First-principles data

Task: estimate the rev-vdW-DF2 result for O₃ adsorbed on the Ir(211) surface precovered with 1.8 × 10^14 CH₂CHCH₂/cm² (periodic surface cell of 1.09 square nanometres) (remark: a stray imaginary mode, so a lower structure may lie near; an adsorbed state may be short-lived; it may split as it lands).
Answer: shortest bond from adsorbate O to surface Ir 1.93 Å and longest O-O bond length within the adsorbate 1.44 Å